Computed values

Calculations on the (010) face of Ti₄CoAl₃ (No. 8) (7.5 Å film) with HISS yield a work function of 3.61 eV.

With HSE06, we obtain for Cu₂HgIn₂S₅ (No. 8) an average electron effective mass of 0.12 m_e.

With PBEsol, we obtain for the (001) face of pyrite LiO₂ (7.2 Å film) a density of electronic states g(E) within roughly 0.2 eV on either side of the Fermi level of 0.979 states/eV per atom.

Calculations on a Cd_In center (11-fold site) in Sc₃Ni₂In₄ (No. 174) (1 in 12) with optPBE-vdW yield a density of electronic states g(E) within roughly 0.4 eV on either side of the Fermi level of 0.480 states/eV per atom.